Task: estimate the r2SCAN result for the (110) surface of MgZrPdZn [F-43m] (4.6 Å film).
Answer: work function 3.88 eV